DFT results

| Compound | Space group | Functional | Bulk modulus [GPa] |
|---|---|---|---|
| YSc2AlInN5 | Cm | PET-OMAD-S+D3(BJ) (machine-learned potential) | 193 |